First-principles data

1. indium zinc oxide (amorphous, 5 In per 1 Zn), O atom (bonded to 2 In and 1 Zn; 3.86 Å from the defect) at two interstitial H from a split H2 (charge 0; as one H on metal and a hydroxyl; the metals nearest to either H are In at 1.8 Å, Zn at 2.3 Å, Zn at 2.4 Å, In at 2.8 Å and In at 2.8 Å): LAK on r2SCAN geometries (remark: such values missed their lab check; a learned potential made the glass) oxygen-17 quadrupolar coupling C_Q 4.22 MHz
2. monoclinic ZrO2 (space group P21/c), Hf on Zr's site next to N on O's site, charge +2, at a 3-fold site of O, C1 symmetry, local vibrational mode: the only one, mainly a stretch of O-N: PBEsol at r2SCAN's lattice (remark: its lab check passed, but had no case like this) harmonic wavenumber ν̃ 1009 cm-1